Simulation summary

Boltzmann equation in r2SCAN gives NaPt$_2$Se$_3$ (P6$_3$mc) a share of the lattice thermal conductivity that is tunnelling between modes at 300 K by the Boltzmann equation in r2SCAN of 5.18 %, a ratio of the best direction's lattice thermal conductivity to the worst's at 300 K by the Boltzmann equation in r2SCAN of 8.42, a lattice thermal conductivity in its worst direction at 300 K by the Boltzmann equation in r2SCAN of 0.45 W/(m K), a mean width of the phonons, as a share of their frequency, in r2SCAN at 300 K of 2.2 % and a mean lattice thermal conductivity in r2SCAN at 300 K of 2.68 W/(m K).
AMSET without the carriers' screening of phonons (r2SCAN's bands fitted to HSE06's, with spin-orbit coupling) gives Zn3In2Se6 (R3) a mobility of holes at 900 K by AMSET of 4 cm²/(V s), a peak power factor with holes at 900 K by AMSET of 6.1 μW/(cm K²), a Seebeck coefficient with 10¹⁹ holes per cm³ at 900 K by AMSET of 474 μV/K, a peak figure of merit with holes at 900 K for an assumed lattice of 0.44, a mobility of holes at 900 K by AMSET along the second-best axis of 3 cm²/(V s) and a rate at which polar phonons scatter holes in the pure crystal at 900 K of 342.3 per ps.
r2SCAN predicts that ordered Hf$_{0.5}$Ti$_{0.5}$O$_2$ (P2$_1$2$_1$2) has an electronic permittivity by r2SCAN of 5.52.
r2SCAN+rVV10 predicts that 1T-PtS$_2$ (P$\bar{3}$m1) has a density of 7.68 g/cm³, an energy above competing phases of -100 meV/atom and a cohesive energy of 4.51 eV/atom. Measurements on PtS2 (P-3m1) find a density of 7.66 g/cm³ (hexagonal, powder) and a cohesive energy of 4.25 eV per atom (heats of formation).
r2SCAN gives SmInS3 (Pmc21) (remark: 4f levels left out) a calculated band gap of 1.8 eV.
r2SCAN gives Mn$_4$FeAl$_5$ (P4/mmm) a density of 4.99 g/cm³, an energy above competing phases of 12 meV/atom, a cohesive energy of 3.85 eV/atom and a states at Fermi level of 0.46 per eV per atom.
r2SCAN+rVV10 predicts that Ba$_4$SI$_3$ (P2/c) has a least plasma energy over polarisations of 2.23 eV, a ratio of the second-greatest to the greatest of the three principal plasma energies of 0.88, a share of sunlight that a flat surface absorbs of 47 %, a transmittance of daylight through a film 10 nm thick of 87 %, a plasmonic quality −ε1/ε2 at 1550 nm of 1.59 and a reflectance at 1550 nm of 84 %.
r2SCAN, for the best-conducting or the mean polarisation predicts that Ba$_6$Sb$_3$O$_2$ (I4/mmm) has an energy of the lowest plasmon for the best-conducting or the mean polarisation of 0.98 eV.
TASK predicts that BaLaF$_5$ (C2/c) has a calculated excess of the least direct gap over the band gap in TASK of 0.03 eV.
perturbation theory (r2SCAN) gives Cd3BeS4 (Pmn21) (temperature: 900, bands: hse06, carriers: holes, doping: 19) an electronic permittivity, as AMSET was given it of 5.4.
r2SCAN predicts that perovskite SrBiO$_3$ has a density of 7.39 g/cm³, an energy above competing phases of -3 meV/atom and a cohesive energy of 4.52 eV/atom.
r2SCAN+rVV10 predicts that a Fe$_3$Al$_8$(201) slab (C2/c) has a surface energy of 1.7 J/m2.